bare tetragonal SrTiO3(001), TiO2-ended, ordered monolayer of the carboxylic acid C5H10O2 (R-COOH → RCOO* + H*, R = butyl, H* on a surface anion), 3.3 molecules per nm², 1 per cell / optB88-vdW on rev-vdW-DF2 geometries (remark: this kind of calculation missed its lab check; such changes were mostly too negative) / coating-induced vacuum level shift without band bending: -0.78 eV
wet-etch step in which aqueous F⁻ breaks the Si-O bond of the SiO2 cluster model Si(OH)3-OSi(OH)2F, 3 further explicit waters, etchant at 1 mol/L, associative path / ωB97M-V/SMD//B3LYP-D4 (remark: this method missed its lab check) / electronic energy of the reactant complex relative to the isolated reactants: -95.5 kJ/mol / electronic energy change from the separated reactants to the first transition state (forming the Si-F bond): -58.3 kJ/mol / electronic energy change on forming the intermediate adduct from the isolated reactants: -92.3 kJ/mol / relative electronic energy of TS2 (Si-O scission, separated reactants as zero): -47.8 kJ/mol / electronic energy of the product complex relative to the isolated reactants: -70.0 kJ/mol
bare InAs(110), band of the In-N stretch of N bonded to two C and In (mixed with the skeletal bend at N bonded to two C and In; one mode per cell) at the reacting site after the step SiMe3(NMe2) → SiMe3* + NMe2*, 1.6 nm² cell / PBEsol (remark: the product may have lower forms) / harmonic normal-mode frequency: 478 cm^-1
h-BN, C replacing N (C_N), net spin 1 μB at charge 0 and 0 μB at charge -1 / HISS / ΔQ (0/-1): 0.47 amu^½ Å / peak atomic displacement for the 0/-1 charge-state pair: 0.06 Å
Ga2O3 with an amorphous structure, O atom (bonded to 3 Ga; 3.69 Å from the defect) at an O vacancy holding two H (charge 0; as two H on metals; the missing O was bonded to 3 Ga; nearest metals Ga at 1.6 Å, Ga at 2.0 Å, Ga at 2.1 Å, Ga at 3.0 Å and Ga at 3.6 Å) / r2SCAN (remark: such values missed their lab check; a learned potential made the glass) / oxygen-17 quadrupolar coupling C_Q: 3.96 MHz / asymmetry parameter η of the electric field gradient tensor: 0.51
O_i near the interfaces of HfO2 with a SiO2 interlayer on Si(110), 0.4 Å into the Si from interface 1, the upper (110) face of Si against SiO2, bonded to 2 Si at charge 0 / r2SCAN (remark: one site in one model; shallow levels aren't counted) / equilibrium charge state for any Fermi level position in the Si gap: 0.00 e
monoclinic ZrO2 (#14), Cl replacing O paired with La replacing Zr (Cl_O–La_Zr), charge -1, spin 1/2, on the O site with 3 Zr at a mean 2.09 Å, about C1 symmetry, nucleus: Zr with 6 O at 2.05 to 2.30 Å and 1 Cl at 2.49 Å, with the most spin / HSE06 / ∫(ρ↑ − ρ↓) dV over the atom's Voronoi cell: 0.400 electrons / l = 0 projected spin population in the atom's PAW sphere: 0.032 electrons / d-orbital spin population in the atom's PAW sphere: 0.294 electrons / f-electron spin density integrated over the atomic PAW sphere: 0.001 electrons
reaction Al(CH3)* → Al* + CH3* on Al-terminated Al3Ta(110) precovered with 9.3 C per nm², 1.4 nm² cell / RPBE//rev-vdW-DF2 (remark: the layer has a lower arrangement that the search missed; the surface itself rearranges; counts from the reactant's rearranged layer; the top may be too high, as its layer is in a higher form than the reactant's; the search may have missed a lower arrangement of the layer; may include a further rebuilding of the surface; it binds differently on the clean surface) / change in transition-state energy from the clean surface, with both energies relative to the gas: -1.04 eV
reaction Al(CH3CH(CH2)CH3)2(Cp)* → Al(CH3CH(CH2)CH3)(Cp)* + CH3CH(CH2)CH3* on Al/Cu-terminated θ-CuAl2(101) / rev-vdW-DF2 / aluminum-carbon distance in the activated complex (bond being broken): 2.25 Å / imaginary frequency of the transition state (magnitude, rigid slab): 42 cm^-1 / net charge on the adsorbate at the saddle point (Bader partitioning): -0.36 e / change in forward activation energy on including zero-point energy: -0.01 eV
InMe3 adsorbed on AlN(0001), with three F for every four top Al atoms, coverage 1.00 per nm², reacted: split into InC2H6 (on Al and F) and CH3 (on Al), 1 In-C bond opened / rev-vdW-DF2//r2SCAN+rVV10 (remark: not checked against measurements; the slab has an unscreened polarization field; other products may be lower) / reactive adsorption energy from the gas (negative if exothermic): -2.86 eV
zinc-blende GeSi (#216), Na replacing Ge (Na_Ge) / DD-RSH-CAM (remark: not converged with the cell's size) / ZPL of the conduction-band-to-defect transition (initial charge state 0): 0.54 eV
amorphous gallium-zinc oxide (2:1 Ga:Zn), O atom (bonded to 2 Ga and 1 Zn; 3.21 Å from the defect) at interstitial H (charge +1; as a hydroxyl; nearest metals Ga at 2.4 Å, Ga at 2.4 Å, Ga at 2.6 Å, Ga at 2.9 Å and Ga at 2.9 Å) / LAK on r2SCAN geometries (remark: such values missed their lab check; a learned potential made the glass; includes a lasting rearrangement of the glass) / oxygen-17 quadrupolar coupling C_Q: 5.24 MHz